crystal  functional  remark  vacancy-mediated migration barrier of substitutional Si on Mo sites along [001], as an Si–vacancy pair [eV]  vacancy-mediated migration barrier of substitutional Si on Mo sites along [1-50], as an Si–vacancy pair [eV]  E_m of the Si interstitial/interstitialcy along [001] [eV]
intergranular diffusion of Si along the Σ13 (510)[001] symmetric tilt grain boundary of bcc Mo  RPBE  the same calculation in r2SCAN missed its lab check  1.81  3.34  2.31